Calculated properties

gaseous 4-NCC6H4NH2, name: 4-aminobenzonitrile / PBE0-D3(BJ)//ωB97X-D3(BJ) (remark: not checked against measurements; more diffuse functions might bind the anion more; the ion is at best metastable) / VDE (anion) 0.30 eV
bare Mo(110), ordered monolayer of the amine C10H6F17N (R-NH2 → RNH2*, R = 1H,1H,2H,2H-perfluorodecyl) / BEEF-vdW on rev-vdW-DF2 geometries (remark: not checked against measurements; a small difference, which magnifies errors) / ΔE per added molecule (2.38 → 2.86 molecules/nm², ΔE < 0 favorable) -1.6 eV / ΔE per added molecule (2.86 → 3.58 molecules/nm², ΔE < 0 favorable) -1.2 eV
amorphous SiO2 with 4.1 OH per nm², band of the O-H stretch of hydrogen-bonded OH bonded to Si (the lower in wavenumber of 2 such; one mode per cell) at the reacting site before the step O-H* + O-SiCl3* → (O)2SiCl2* + HCl (earlier: SiCl4 binds at O-H and loses Cl as HCl), 1.5 nm² cell / DFT-PBEsol (remark: one small patch, and a learned potential made the glass) / mean bond distance of the stretching bonds 0.997 Å
a-InGaZnO4 obtained at a quenching rate of 3 K ps⁻¹, Ga atom (bonded to 4 O at 1.84 to 1.90 Å), quenched, defect-free, sample ID 5 / DFT (r2SCAN) (remark: such values missed their lab check; a learned potential made the glass) / nuclear quadrupole coupling constant C_Q of ⁷¹Ga 17.6 MHz / η_Q 0.57